Simulation summary

ωB97M-V//ωB97X-D3(BJ) run on the gas-phase dissociation GaH(OH)2⁺ → GaH(OH) + OH⁺ (remark: not checked against measurements) finished: dissociation energy at 0 K = 6.87 eV
r2SCAN on HSE06 geometries run on alpha-quartz SiO2 in P3221, B on Si's site next to a vacancy of O, charge 0, spin 1/2, about C1 symmetry, nucleus: O with 1 B at 1.37 Å and 1 Si at 1.62 Å, 4.02 Å from the atom with the most spin (remark: in a test radical the isotropic part was over 25% off the all-electron value) finished: isotropic ¹⁷O hyperfine coupling a = -4.55 MHz, axial ¹⁷O hyperfine coupling b (A∥ = a + 2b) = -0.77 MHz
PBEsol run on antipolar o-HfO2 (Pbca) with Ti substituted at 6.25% of the cation sites, -1% biaxial strain relative to the polar phase's (001) plane, lowest-energy orientation for this phase, one Hf30Ti2O64 SQS cell (remark: not checked against measurements) finished: energy relative to the polar Pca21 film = -20.4 meV per formula unit
rev-vdW-DF2 run on adsorbed C atom on NiSi2(111) with Si termination, 2.0 carbon atoms per square nanometre, energetically most favourable site finished: height of C above the clean surface's top atoms = 0.90 Å, distance from C to the nearest Si = 1.96 Å, distance from C to the nearest Ni = 2.05 Å, Bader charge of C = -1.86 e
PBEsol run on hydroxylated α-Al2O3(0001) (15.3 bridging OH/nm²), band of the O-H stretch of OH bonded to two Al (the higher in wavenumber of 2 such; 3 modes per cell) at the reacting site before the step O-H* + MoCl5 → O-MoCl4* + HCl, 1.4 nm² supercell (remark: not checked against measurements) finished: infrared intensity (per cell, field normal to the surface) = 35 km/mol
scalar-relativistic CCSD(T) run on neutral Na atom interacting with a neutral Mo atom in vacuum, lowest-energy electronic solution found, head-on encounter, energy as E_CM (remark: not checked against measurements; less sure, as one determinant describes the pair poorly) finished: distance of closest approach (at 1 eV) = 2.095 Å, distance of closest approach (at 3 eV) = 1.870 Å
transition-state theory on r2SCAN+rVV10 run on non-crystalline Si3N4 with 4.3 surface NH2 and 4.3 surface NH per square nanometer, reaction W(CO)6 → W(CO)5* + CO, cell footprint 1.16 nm², gas pressure set to 10 Pa (remark: this method missed its lab check on sticking probabilities; its edge-sharing tetrahedra may be unusually reactive; one patch of a glass that a learned potential made; the slab has a lower form; with estimated vibrations) finished: Arrhenius activation energy of the reaction from the adsorbed state (250 °C) = 1.27 eV, log10 of the prefactor of the reaction from the adsorbed state in s⁻¹ (250 °C) = 12.3, log10 of the rate constant of the reaction from the adsorbed state in s⁻¹ (250 °C) = 0.1, log10 of the reverse rate constant in s⁻¹ (250 °C) = 3.3, log10 of the reaction probability per collision (250 °C) = -12.2
r²SCAN run on amorphous InGaZnO4 (a-InGaZnO4), In atom (bonded to 5 O; 2.87 Å from the defect) at an O vacancy (charge 0; the missing O was bonded to 1 In, 1 Ga and 1 Zn; nearest metals Zn at 1.7 Å, Ga at 1.7 Å, In at 2.5 Å, Ga at 2.6 Å and In at 2.9 Å) (remark: such values missed their lab check, which had only other elements; a learned potential made the glass; includes a lasting rearrangement of the glass) finished: quadrupole coupling C_Q of ¹¹⁵In = -241 MHz, field-gradient asymmetry η = 0.06
r2SCAN+rVV10 run on N2/Si(100) adsorption system, bare p(2×2) substrate with buckled dimers, molecular adsorption, coverage 0.85 nm⁻² finished: net Bader charge on the adsorbate = -0.27 e, vacuum level shift on adsorption = -0.18 eV
a mean-field microkinetic model on rev-vdW-DF2 (worse than guessing on published processes) run on thermal Rh ALD recipe on Rh(111) with Rh(HFAC)(CO)2 dosed first and H2O2 second, doses: 10 Pa for 2 s then 100 Pa for 10 s, with 5 s purges, hfac: hexafluoroacetylacetonate (remark: this model missed its lab check; depends on steps whose barriers are unknown; the model has no sink for the precursor's carbon, so any that stays limits growth; no growth of Rh, with solid C favoured; that may be false, as this functional puts deposition too far uphill; not yet steady) finished: net Rh growth per cycle (100 °C) = 0.00 atoms/nm²
ωB97X-D3(BJ) run on transition state of the gas-phase protolysis Ir(Me-amd)(CO)2 + N2H4 → Ir(NH2NH)(CO)2 + HMe-amd, singlet path; HMe-amd: N,N'-dimethylacetamidine, Me-amd: N,N'-dimethylacetamidinate finished: Ir-N distance (breaking bond) = 2.11 Å, Ir-N Mayer bond order (breaking bond) = 0.48, H-N distance (breaking bond) = 1.29 Å, H-N Mayer bond order (breaking bond) = 0.56, Ir-N distance (forming bond) = 2.09 Å, Ir-N Mayer bond order (forming bond) = 0.63
transition-state theory on rev-vdW-DF2//r2SCAN+rVV10 run on clean ruthenium (0001) surface, reaction [C4H9S]* + HfCl4 → Cl* + [C4H9S]HfCl3 at a full inhibitor layer of butanethiol (bound by BuSH → C4H9S* + ½ H2; 5.7 per nm²), cell footprint 1.57 nm², gas pressure set to 10 Pa (remark: not checked against measurements; from a constrained structure, not a true saddle; the separated products may be too high; the top may be a constrained point on the way into the layer; with estimated vibrations) finished: log10 of the net rate per site in s⁻¹, ignoring competing reactions (150 °C) = -28.0, log10 of the net rate per site in s⁻¹, ignoring competing reactions (250 °C) = -22.6, log10 of the net rate per site in s⁻¹, ignoring competing reactions (350 °C) = -18.9
r2SCAN molecular dynamics run on Si2N2O, recoiling N atom, sinoite structure, axes c < b < a, bonded to 3 Si, 200-atom cell at 0 K, kicked along [0.34 0.45 -1], 51° from pointing at a bonded neighbour, on a line that passes 1.3 Å from the Si atom 1.1 Å ahead, one trajectory after a recoil of 17.2 eV finished: distance of the struck atom from its site (at 26.46 fs) = 2.28 Å, distance of the struck atom from its site (at 40.92 fs) = 2.73 Å, distance of the struck atom from its site (at 58.09 fs) = 3.01 Å, distance of the struck atom from its site (at 89.67 fs) = 3.49 Å, distance of the struck atom from its site (at 130.79 fs) = 3.86 Å, distance of the struck atom from its site (at 196.26 fs) = 3.40 Å
r2SCAN with HSE06 band edges run on bromellite (BeO), Ru substitutional on Be finished: zero phonon line (electron capture at charge +1) = 5.56 eV, relaxation energy (electron capture at charge +1) = 1.20 eV, mean phonon energy (electron capture at charge +1) = 104 meV, lower bound on the Huang Rhys factor (electron capture at charge +1) = 11.5, classical barrier to nonradiative capture (electron capture at charge +1) = 3.93 eV, emission width at 300 K (electron capture at charge +1) = 0.85 eV
B3LYP-D4/C-PCM with no outer waters run on aqueous [Al(C4H3O6)(H2O)3], octahedral, singlet, ligand bound by 1 alcohol O and 2 carboxyl O, protonated at alcohol O; ligand, in any protonation state: L-tartrate finished: highest harmonic wavenumber = 3814 cm-1
r²SCAN run on amorphous In-Ga-Zn oxide (In:Ga:Zn = 1:3:2), O atom (of those within 4 Å) whose 1s level changes most at interstitial H (charge -1) (remark: such values missed their lab check; a learned potential made the glass; some sites aren't minima in HSE06; some sites include a lasting rearrangement of the glass; most sites probably have a lower form) finished: size of the quadrupole coupling C_Q of ¹⁷O (mean over the 3 sites where it's bonded to 1 In, 1 Ga and 2 Zn) = 2.92 MHz